ferroelectric orthorhombic HfO2, Sr–H complex (Sr_Hf–H_i), charge 0, spin 1/2, about C1 symmetry, nucleus: Hf with 7 O at 2.02 to 2.24 Å, 3.1 Å from the atom with the most spin
functional: PBEsol on HSE06 geometries
remark: this charge is never the stable one; the electron may be partly the host's own; the isotropic part lacks core polarization
isotropic hyperfine coupling constant of ¹⁷⁷Hf: -6.34 MHz
axial part (A∥ − A_iso)/2 of the ¹⁷⁷Hf hyperfine tensor: -0.23 MHz